Computed values

PW91 gives Ga2Al2SbAs3 (Cm) (remark: doubtful: it includes the strain energy of another functional's geometry) an energy of mixing from GaAlSb2 and GaAlAs2 in the Cm structure of 13.30 meV/atom.